1. Sr<sub>2</sub>Pd<sub>5</sub>Cd<sub>5</sub> [#187], (0001) in-plane biaxial strain of -1.2%: DFT-PBE a 5.680 angstrom, lattice parameter c 9.331 angstrom, density 8.086 g/cm³, mean nearest-neighbor separation 2.873 angstrom, shortest Pd–X distance (X in the first shell) 2.768 angstrom, maximum first-shell Pd–neighbour separation r<sub>max</sub> 2.907 angstrom